According to HSE06@PBE, the Ga$_{3}$PAs$_{2}$(100) surface (No. 119) (7.9 Å film) has a calculated bandgap of 1.67 eV.